Crystal, System, Functional, Remark, Result
(101) surface of α-cristobalite SiO2 with a single-silanol density of 4.9 nm⁻², "C atom (in C12H15HfS; bonded to 3 H and C; one of 2 alike) of the adsorbed product of the step O-Hf(MeCp)2(OMe)* + H2S → O-Hf(MeCp)2(SH)* + MeOH (earlier: Hf(MeCp)2Me(OMe) binds at O-H and loses Me as CH4), adsorbate coverage of 0.61 per nm²", HSE06 ΔSCF on r2SCAN+rVV10 geometries, not checked against measurements; the product may have lower forms, core-level C 1s binding-energy shift (relative to C bonded to 3 H and C in gaseous Hf(MeCp)2Me(OMe)) -0.16 eV
bare (001) surface of monoclinic HfO2, "C atom (bonded to 2 F and C) of intact adsorbed hexafluorobutadiene, adsorbate coverage of 0.95 per nm²", HSE06 ΔSCF on r2SCAN+rVV10 geometries, "not checked against measurements; the surface is metastable, as it has a lower form; at best metastable, as a reacted form is lower; a bond of the surface opens", C 1s CLS vs. the C site with 2 F and one C as bonded neighbors in gas-phase C4F6 -0.66 eV
bare Al(111) slab, "C atom (in C2H6Ga; bonded to 3 H and Ga; one of 2 alike) of the adsorbed product of the step GaMe3 → GaMe2* + Me*, adsorbate coverage of 0.91 per nm²", RPBE ΔSCF on r2SCAN+rVV10 geometries, not checked against measurements; the product may have lower forms, ΔBE(C 1s) vs. C bonded to 3 H and Ga in GaMe3(g) (adsorbate-free surface work function added) -2.09 eV
β-Si3N4 (0001) surface without adsorbates, "C atom (in CH3; bonded to 3 H, and to Si of the surface) of reacted SiMe3(NHSiMe3) (split into C5H16NSi2 (on N and Si) and CH3 (on Si)), adsorbate coverage of 0.67 per nm²", HSE06 ΔSCF on r2SCAN+rVV10 geometries, "not checked against measurements; the surface is metastable, as it has a lower form; other products may be lower", core-level C 1s binding-energy shift (relative to C bonded to 3 H and Si in gaseous SiMe3(NHSiMe3)) -0.57 eV